GaN (gallium nitride), B_Ga defect, charge +1, spin 1/2, about C3v symmetry, nucleus: Ga with 4 N at 1.95 Å, 4.35 Å from the atom with the most spin, mean of 6 alike by HSE06 hybrid DFT => ⁶⁹Ga quadrupole coupling constant 1.35 MHz, asymmetry parameter of the electric-field-gradient (EFG) tensor 0.41, Voronoi spin population of the atom 0.001 electrons, d-orbital spin population in the atom's PAW sphere 0.001 electrons
InGaZnO4 (space group P2/m), Li on Zn's site next to N on O's site, Ga and Zn ordered in rows, charge +3, spin 1/2, on the O site with 2 Ga and 2 Zn at a mean 1.99 Å, about C1 symmetry, nucleus: Ga with 5 O at 1.86 to 2.12 Å, 3.25 Å from the atom with the most spin by DD-PBE0 on HSE06 geometries => ⁶⁹Ga quadrupole coupling constant 41.9 MHz, Voronoi spin population of the atom 0.006 electrons
β-gallium oxide (space group C2/m), (V_Ga + Al_Ga) complex, charge -1, spin 1, on the Ga site with 4 O at a mean 1.84 Å and the Ga site with 4 O at a mean 1.84 Å, about C2h symmetry, nucleus: Ga with 4 O at 1.82 to 1.88 Å, 3.23 Å from the atom with the most spin, mean of 4 alike by HSE06 hybrid DFT => ⁶⁹Ga quadrupole coupling constant 15.3 MHz, asymmetry parameter of the electric-field-gradient (EFG) tensor 0.60, Voronoi spin population of the atom -0.001 electrons